compound; symmetry; system; theory; remark; result
monoclinic P21/c ZrO₂ with 6.25% cation-site Al doping and 1.56% of O sites vacant for charge compensation; -; clamped to the polar phase's (001) plane at -3% biaxial strain, in its own lowest orientation, one quasi-random Zr30Al2O63 cell; LDA; not checked against measurements; "mean static permittivity (at fixed strain) 18.5; static permittivity normal to the film (at fixed strain, with its long axis along the film's normal and its twofold axis in the film's plane) 15.8; mean optical permittivity 5.22; lowest principal static permittivity (at fixed strain) 15.5; middle principal static permittivity (at fixed strain) 19.0; highest principal static permittivity (at fixed strain) 21.1"
O(2×1)/Mo(110) with threefold-hollow adsorption at θ_O = 0.5; -; Br atom (bonded to Hf, and to Mo of the surface) of intact adsorbed HfBr4, coverage 0.89 per nm²; r2SCAN+rVV10; partly dissociated, with a bond stretched by over 18%; "bond length Br-Hf 2.66 Å; bond length Br-Mo (to the surface) 2.73 Å; height above the adsorbate-free surface's top heavy atom 1.6 Å"
a-InGaZnO₄ (low density, 4.75 g/cc); -; "O atom (of a hydroxyl; neighbours Ga at 1.98 Å (which has 4 O), In at 2.32 Å (5 O); H at 0.962 Å; 0.96 Å from the defect) at interstitial H (charge -1; as a hydroxyl; nearest metals Ga at 2.6 Å, In at 2.9 Å, In at 3.0 Å, Ga at 3.8 Å and Zn at 3.8 Å)"; r2SCAN ΔSCF; "a learned potential made the glass; metals trap two of the electrons, and in HSE06 such forms are almost never as stable as charge +1; without the cell's charged background, about 0.2 eV higher per unit of positive charge"; core-level O 1s binding-energy shift (relative to its element's mean in the defect-free film) 0.48 eV
a-Si₃N₄ slab terminated by NH₂ (4.3 nm⁻²) and NH (4.3 nm⁻²); -; "reaction [C2H3O2]* + Mo(cht)(CO)3 → [C2H3O2]Mo(cht)(CO)2* + CO (Mo(cht)(CO)3 = tricarbonyl(cycloheptatriene)molybdenum) at a full inhibitor layer of acetic acid (bound by AcOH + NH2* → C2H3O2* + NH3; 4.3 per nm²), less one molecule per cell,, 1.16 nm² cell, gas at 10 Pa"; transition-state theory on r2SCAN+rVV10; "not checked against measurements; its edge-sharing tetrahedra may be unusually reactive; one patch of a glass that a learned potential made; the separated products may be too high; the slab has a lower form; with estimated vibrations"; "Arrhenius activation energy of desorption of the gaseous product (250 °C) 0.71 eV; log10 of the prefactor of desorption of the gaseous product in s⁻¹ (250 °C) 13.6; log10 of the rate constant of desorption of the gaseous product in s⁻¹ (250 °C) 6.8"
gaseous WF2Cl; -; name: chlorodifluorotungsten; ωB97X-D3(BJ); -; "harmonic wavenumber (mode 1 of 6 in ascending order) 116 cm-1; harmonic wavenumber (mode 2 of 6 in ascending order) 122 cm-1; harmonic wavenumber (mode 3 of 6 in ascending order) 161 cm-1; harmonic wavenumber (mode 4 of 6 in ascending order) 420 cm-1; harmonic wavenumber (mode 5 of 6 in ascending order) 683 cm-1; harmonic wavenumber (mode 6 of 6 in ascending order) 690 cm-1"
Ca-doped tetragonal (P42/nmc) Hf₀.₅Zr₀.₅O₂ with Ca on 3.12% of cation sites and compensating vacancies on 1.56% of O sites; -; clamped to the polar phase's (111) plane at -1% biaxial strain, in its own lowest orientation, one quasi-random Zr16Hf15CaO63 cell; r2SCAN+rVV10; "not checked against measurements; the tetragonal cell is distorted, and is tetragonal only on average"; "shortest edge of the pseudocubic cell 5.090 Å; middle edge of the pseudocubic cell 5.100 Å; longest edge of the pseudocubic cell 5.161 Å"
Rh-on-Rh(111) thermal ALD (dose order: Rh(COD)(acac), CH₃CH₂I, H₂); -; doses: 10 Pa for 2 s then 100 Pa for 10 s then 100 Pa for 10 s, with 5 s purges, acac: acetylacetonate, cod: 1,5-cyclooctadiene; a mean-field microkinetic model on r2SCAN+rVV10//rev-vdW-DF2 (worse than guessing on published processes); "this model missed its lab check; the model has no sink for the precursor's carbon, so any that stays limits growth; the slab's lower magnetic state isn't used"; lowest temperature of the ALD window (scanned from 50 to 400 °C) 300 °C
bare Cu(111); -; "reaction Hf(NO3)4 → HfN4O12* (with its ring open) at a full inhibitor layer of butanethiol (bound by BuSH → C4H9S* + ½ H2; 6.1 per nm²), less one molecule per cell,, 1.48 nm² cell, gas at 10 Pa"; transition-state theory on rev-vdW-DF2//r2SCAN+rVV10; "not checked against measurements; from a constrained structure, not a true saddle; the adsorbed precursor is ionized, so this holds only at about one per cell; the inhibitors move aside, over an unknown barrier; the top may be a constrained point on the way into the layer; with estimated vibrations"; "log10 of the net rate per site in s⁻¹, ignoring competing reactions (150 °C) -19.9; log10 of the net rate per site in s⁻¹, ignoring competing reactions (250 °C) -16.2; log10 of the net rate per site in s⁻¹, ignoring competing reactions (350 °C) -13.7"
gaseous Ge(SH)3⁺; -; cation of: tris(sulfanyl)germanium; ωB97M-V//ωB97X-D3(BJ); -; ground-state spin multiplicity 1
electron-induced loss of a singly charged chlorine cation from gas-phase BOCl₂ leaving neutral BOCl and 2 free electrons; -; -; B2GP-PLYP-D3(BJ)//ωB97X-D3(BJ); not checked against measurements; thermochemical threshold energy at 0 K 13.83 eV
YAlGe; Cmcm; r2SCAN structure, axes a < c < b; r2SCAN + Boltzmann transport with a constant mean free path; "this method missed its lab check; a component's sign depends on the scattering that is assumed; so anisotropic that a polycrystal's value can lie far from the mean"; "ordinary weak-field Hall coefficient at 295 K (negative if electron-like) (field along a) 0.752 ×10⁻¹⁰ m³/C; ordinary weak-field Hall coefficient at 295 K (negative if electron-like) (field along b) 0.382 ×10⁻¹⁰ m³/C; ordinary weak-field Hall coefficient at 295 K (negative if electron-like) (field along c) 10.9 ×10⁻¹⁰ m³/C; ordinary weak-field Hall coefficient at 295 K (negative if electron-like) (averaged over directions) 4.03 ×10⁻¹⁰ m³/C"
polar orthorhombic (Pca21) HfO2 with La on 6.25% of the cation sites and W on 3.12% of the cation sites; -; stress-free, one quasi-random Hf29La2WO64 cell, uniform polarization reversal with the polar and spacer layers swapping roles; PBEsol; "not checked against measurements; another path to the same state is lower"; switching barrier 72.5 meV per formula unit
Lu₂Ni₁₂P₇; P-6, No. 174; r2SCAN structure; r2SCAN + Boltzmann transport with a constant mean free path; not checked against measurements; "transverse orbital magnetoresistance Δρ/ρ (averaged over three axes, with field times mean free path at 100 T nm) 2.5 %; transverse orbital magnetoresistance Δρ/ρ (averaged over three axes, with field times mean free path at 1000 T nm) 80 %; longitudinal orbital magnetoresistance Δρ/ρ (averaged over three axes, with field times mean free path at 100 T nm) 1.2 %; longitudinal orbital magnetoresistance Δρ/ρ (averaged over three axes, with field times mean free path at 1000 T nm) 24 %"
gas-phase reaction Ti(NMe2)3(O2CH) → TiH(NMe2)3 + CO2; -; -; ωB97M(2)//PBE0-D3(BJ); not checked against measurements; reaction enthalpy at 298 K 161.0 kJ/mol
a 5-layer stack of MoS2 in AbA BaB CbC BaB AbA stacking; -; sites lettered from the bottom, anions in capitals; rev-vdW-DF2; not checked against measurements; "valence band maximum relative to the vacuum above -5.554 eV; conduction band minimum relative to the vacuum above -4.608 eV"
a-Ta₂O₅ (4.7 OH/nm²); -; tetrakis(ethylmethylamido)hafnium adsorbed, 1.27 nm² cell, gas at 10 Pa; transition-state theory on HSE06-D3(BJ)//r2SCAN+rVV10; "not checked against measurements; crowded by its periodic images; one patch of a glass that a learned potential made; the slab has a lower form"; log10 of the equilibrium fractional coverage by the intact molecule, ignoring reactions (250 °C) 0.0